DFT results

1. Hg2In2ZrCl6 (space group C2/m, monoclinic): r2SCAN+rVV10 conduction-band effective mass at 6° from the c axis 0.15 m0, effective electron mass in the b direction 1.6 m0, mn* at 6° to the bc-plane normal 1.8 m0
2. CsRbPtH2 (space group R3m): r2SCAN+rVV10 ab-plane effective electron mass 0.85 m0, me*[001] 0.60 m0